Computed values

orthorhombic SrAgPaS4 in Imma, No. 74 was studied in r2SCAN+rVV10, where its me* equals 8.10 m0. rhombohedral NbHTeS in R3m, No. 160 was studied in r2SCAN+rVV10, where its me* equals 0.75 m0. triclinic C19H16ClNO2 in P-1, No. 2 was studied in r2SCAN+rVV10, where its me* equals 14.00 m0. Within r²SCAN, monoclinic Li2PmSmSe4 in P2/m, No. 10 is found to have a me* of 0.45 m0. Within r2SCAN+rVV10, orthorhombic RbVSe2 in Fddd, No. 70 is found to have a me* of 7.00 m0. Within r2SCAN+rVV10, triclinic C13H8AgF3N4O3S2 in P-1, No. 2 is found to have a me* of 3.30 m0. monoclinic LiCa4F10 in C2/m, No. 12 was studied in r²SCAN, where its me* equals 10.00 m0. Ba8Cr3N8 in C2/m was studied in r²SCAN, where its me* equals 3.50 m0. Within r²SCAN, Dy6SeO12 in R-3 is found to have a me* of 1.00 m0. Within r2SCAN+rVV10, cubic K2CuRhBr6 in Fm-3m, No. 225 is found to have a me* of 0.33 m0. tetragonal K2SrFeO4 in I-4, No. 82 was studied in r2SCAN+U, where its me* equals 27.00 m0. Within r2SCAN+rVV10, RbLiScBr5 in C2/c is found to have a me* of 2.90 m0. Within r2SCAN+rVV10, triclinic C6H18Cl2N2O4 in P1, No. 1 is found to have a me* of 6.80 m0. Within r2SCAN+rVV10, CsNa2BSe3 in Pmmn is found to have a me* of 1.60 m0. orthorhombic Li2MnPoO6 in Pnn2, No. 34 was studied in r²SCAN, where its me* equals 2.30 m0. orthorhombic PbMgMn2F8 in Cmmm, No. 65 was studied in r2SCAN+U, where its me* equals 1.00 m0. Ag2CdCl4 in I-42m was studied in r2SCAN+rVV10, where its me* equals 0.37 m0. Within r²SCAN, SnNbO4 in Cm is found to have a me* of 2.00 m0. trigonal InVMo2O8 in P-3m1, No. 164 was studied in r2SCAN+U, where its me* equals 22.00 m0. Within r2SCAN+rVV10, orthorhombic C6H4CuNO2 in Fdd2, No. 43 is found to have a me* of 2.90 m0. rhombohedral Rb2MgZnCl6 in R-3m, No. 166 was studied in r2SCAN+rVV10, where its me* equals 0.56 m0. Within r²SCAN, monoclinic TlAgBe2F6 in C2/c, No. 15 is found to have a me* of 1.00 m0. monoclinic RbTl2InBr4 in P2/m, No. 10 was studied in r2SCAN+rVV10, where its me* equals 0.37 m0. Within r²SCAN, orthorhombic Hf2MoO4(PO4)2 in Pbcn, No. 60 is found to have a me* of 3.70 m0. Within r²SCAN, orthorhombic La2Mg3SiP6 in Pnma, No. 62 is found to have a me* of 0.59 m0. tetragonal Ba2NpMoO6 in I4/m, No. 87 was studied in r2SCAN+U, where its me* equals 5.40 m0. Within r²SCAN, cubic Tl2CuRhF6 in Fm-3m, No. 225 is found to have a me* of 0.84 m0. orthorhombic BaSm2Se4 in Pnma, No. 62 was studied in r2SCAN+rVV10, where its me* equals 0.51 m0. Within r²SCAN, rhombohedral Zn2(BO3)Cl in R-3c, No. 167 is found to have a me* of 0.49 m0. Within r²SCAN, monoclinic RbCOF3 in P21/c, No. 14 is found to have a me* of 0.58 m0. Within r²SCAN, rhombohedral MgIn2SnO6 in R3, No. 146 is found to have a me* of 0.25 m0. Within r²SCAN, triclinic NaPTeO5 in P-1, No. 2 is found to have a me* of 1.50 m0.